* near-interface V_Ga at Al2O3/In0.5Ga0.5As(110), 5.0 Å deep in In0.5Ga0.5As, measured from interface 1 (upper (110) face of In0.5Ga0.5As against Al2O3), 4 As neighbours: TASK (remark: one site in one model; a metastable level in HSE06; not converged with the cell's size; the same calculation in HSE06 missed its lab check) (-1/-2) charge transition level above the VBM of In0.5Ga0.5As 0.03 eV